Computed values

crystal  symmetry  system  functional  remark  result
tetragonal Zn2OSe  #122  -  r2SCAN  -  volume 16.4 Å³/atom
TiF3  C2/c  -  r²SCAN+U  -  net magnetic moment 0.25 μB/atom
Mg17GaAl11  Cm  interstitial F  r2SCAN  -  binding energy of one added F atom 4.23 eV; volume that one added F atom takes up 11.5 Å³; change of the cell's net moment with one F atom added 0.00 μB
orthorhombic La2SnO5  #62  -  HSE06  -  calculated least direct gap 4.70 eV; calculated band gap with spin-orbit coupling 4.61 eV; density 6.08 g/cm³; energy above competing phases 34 meV/atom
tetragonal LiZnAsO4  #82  (100) face  r²SCAN+rVV10  -  surface energy 0.79 J/m2
rhombohedral ordered InSe0.5S0.5  #160  -  r2SCAN  -  electron mass in the lightest direction 0.11 mₑ; electron mass in the heaviest direction 0.18 mₑ; density-of-states mass of the electrons 0.15 mₑ; electrons' distance to the next band at their edge 1.94 eV; electrons' least distance to the next band, among the states near their edge 1.84 eV; distance from the electrons' edge to the other spin's 0.00 eV
orthorhombic Cs2AgNbSe4  #70  -  G0W0@r²SCAN (with r²SCAN's spin-orbit coupling added)  -  calculated least direct gap by G0W0 with spin-orbit coupling 3.39 eV; calculated excess of the least direct gap over the band gap by G0W0 with spin-orbit coupling 0.13 eV
Co15AgB16  Cm  -  r2SCAN  -  bulk modulus 308 GPa
orthorhombic YNiSi  #62  compare: structure  RPBE against the same structure relaxed again  -  energy in RPBE above the lower structure in its try's report 2 meV per atom
orthorhombic Li2BaAu3  #63  -  r²SCAN+rVV10  -  net magnetic moment 0.00 μB/atom
tetragonal Sc10C3Sb4  #139  (001) face  r2SCAN  -  surface energy 0.59 J/m2
monoclinic Hf2NiP  #11  (10-1) face  r2SCAN  on (10−1), next to Hf and Ni  energy of H2's fragments side by side in r2SCAN -1.73 eV
orthorhombic Ba2Sr2Au3  #63  -  r2SCAN  -  formation energy -0.68 eV/atom
orthorhombic Tl2LaCl5  #62  -  r²SCAN+U ΔSCF, scaled to measurement  -  energy of Ce³⁺'s lowest 4f-5d absorption 3.75 eV; energy of Ce³⁺'s 5d-4f emission 3.60 eV
monoclinic Y3Rh7Ge4  #12  -  r2SCAN  -  density 9.00 g/cm³; energy above competing phases -12 meV/atom; cohesive energy 5.63 eV/atom; states at Fermi level 0.40 per eV per atom
rhombohedral Mn12Ge5  #155  (01-12) face  r2SCAN  -  adsorption energy of whole H2O in r2SCAN -0.70 eV
La2MgRuO6  P21/c  neutral O vacancy  r2SCAN  -  change of the net moment by a vacancy 0.00 μB
trigonal Al42C18ON18  #157  without spin polarization  r2SCAN  -  formation energy -0.77 eV/atom
monoclinic V2O3(SeO4)2  #14  -  r2SCAN  -  shear modulus 20 GPa; Young's modulus 51 GPa
trigonal ordered Sc0.5Ga0.5N  #156  -  r2SCAN  -  net magnetic moment 0.00 μB/atom
monoclinic FeB2O4  #15  -  HSE06  -  formation energy -2.25 eV/atom
half-Heusler titanium cobalt antimonide  #216  (100) face, without spin polarization  r2SCAN  -  surface energy 2.14 J/m2
ZrOs2  P63/mmc  (11-20) surface, slab: large  r2SCAN  -  adsorption energy of O by r2SCAN -2.30 eV
cubic Y7Pd8AuBi8  #216  -  r2SCAN  -  volume 24.8 Å³/atom